formula & system & theory & first reactant's reacting Ru–C bond length [Å] & Mayer bond order in reactant 1 of the Ru–C bond involved in the reaction & Hirshfeld atomic charge on ruthenium in reactant 1 [e] & H–O interatomic distance for the bond undergoing reaction in the second reactant [Å] & MBO(H–O) for the reacting bond in the second reactant \\
\hline
gas-phase protolysis Ru(dmpd)2 + CH3OH → Ru(CH3O)(dmpd) + Hdmpd & Hdmpd: 2,4-dimethyl-1,3-pentadiene, dmpd: 2,4-dimethylpentadienyl & ωB97X-D3(BJ) & 2.15 & 2.79 & 0.38 & 0.96 & 0.98 \\